DFT results

| Formula | Symmetry | System | Functional | Remark | Result |
|---|---|---|---|---|---|
| Ruddlesden-Popper Sr2TiO4 | I4/mmm | Bi substituting for Sr, 1 in 10 | HSE06 | - | calculated E_LUMO − E_HOMO 0.000 eV |
| Si3CSn2 | Cm | - | PBEsol | - | frequency of the lowest Γ-point optical mode (negative values denote imaginary frequencies) 69.49 cm-1 |
| RhNiCuZn | F-43m | - | r2SCAN+rVV10 | - | E_form -0.10 eV/atom |
| orthorhombic NiIn2 | Fddd, orthorhombic | (100) surface, film thickness 7.9 Å | HSE06 | - | calculated VBM–CBM gap 0.00 eV |
| tantalum diarsenide | - | (101)-oriented slab, t ≈ 10 Å, outermost As atoms replaced with Si | PBEsol | - | calculated VBM–CBM gap 0.00 eV |
| Mg3Zr4 | P63/m | - | PET-OMAD-S (machine-learned potential) | without LO-TO splitting | maximum zone-center phonon frequency (no LO-TO splitting) 269 cm-1 |
| trigonal Ni3AuInBi | P3m1, trigonal | point defect Hg_{In}, substitution level 1/6 | HSE06 | doubtful: it includes the strain energy of another functional's geometry | substitutional energy 0.75 eV |
| monoclinic Ag2Cu3In | Cm, monoclinic | (010) surface, film thickness 6.1 Å | optB88-vdW | doubtful: it includes the strain energy of another functional's geometry | surface energy σ 1.21 J/m² |
| monoclinic Sc3GeTe2 | C2/c, monoclinic | point defect Ni_{Ge}, substitution level 1/6 | LDA | doubtful: it includes the strain energy of another functional's geometry | substitutional energy 2.24 eV |
| CdCl2 | Fdd2 | - | HSE06 | doubtful: it relaxed to a cell whose proportions differ from the given one's by over 8% | CBM effective mass 0.53 m0 |
| cubic TaV2Ru | F-43m, cubic | - | HSE06 | doubtful: it includes the strain energy of another functional's geometry | E_form -0.34 eV/atom |
| triclinic Ag5Sn2 | P-1, triclinic | point defect Au_{Ag} (next to 8 Ag and 4 Sn), substitution level 1/20 | HSE06 | - | DOS within ~0.4 eV of EF 0.265 states/eV per atom |
| Si5C | Cmc21 | neutral Si vacancy (site 5 of 5), 60-atom cell, C-rich | BEEF-vdW | doubtful: it includes the strain energy of another functional's geometry | E_f 1.21 eV |
| Sr2PdCuAs4 | - | (110)-oriented slab, thickness ≈ 8 Å, indices referred to the ordered cell, Pt substituted for the outermost Pd | BEEF-vdW | - | workfunction 4.00 eV |
| orthorhombic FePd3Cu | Cmcm, orthorhombic | (100) surface, film thickness 3.9 Å | r2SCAN | - | workfunction 4.85 eV |
| FeCo4Al5 | P4/mmm | (110) surface, 8.0 Å film | LDA | - | net spin moment 0.18 μB/atom |
| tetragonal MgYPd2 | P4/mmm, tetragonal | neutral point defect v_{Y}, 32 atoms per supercell, pure elements as reference | r2SCAN | - | E_f 2.31 eV |
| tetragonal Ru2CoNiAl4 | I4/mmm, tetragonal | (100) surface, film thickness 6.2 Å | PBEsol | - | DOS within ~0.2 eV of EF 0.843 states/eV per atom |
| monoclinic Mg5Ag6Al | C2/m, monoclinic | point defect Sn_{Mg} (site 3 of 3), substitution level 1/10 | TM | - | DOS within ~0.4 eV of EF 0.259 states/eV per atom |
| beta-bismuth monoiodide | C2/m, monoclinic | point defect Se_{I} (site 2 of 2), substitution level 1/12 | r2SCAN+D3(BJ) | doubtful | substitutional energy 0.95 eV |
| tetragonal KNaGdTaO5 | P4/nmm, tetragonal | (100) surface, film thickness 8.5 Å | HISS | - | net spin moment 0.78 μB/atom |
| tetragonal Rb2HgGeSe4 | I-42m, tetragonal | (001) surface, film thickness 6.9 Å | HSE06 | - | ionization energy 6.11 eV |
| ScPd2Zn3 | P6/mmm | In substituting for Zn, 1 in 18 | HSE06 | - | DOS within ~0.4 eV of EF 0.455 states/eV per atom |
| hexagonal Pd6AlSn2 | P-62m, hexagonal | - | HSE12s | - | DOS within ~0.4 eV of EF 0.256 states/eV per atom |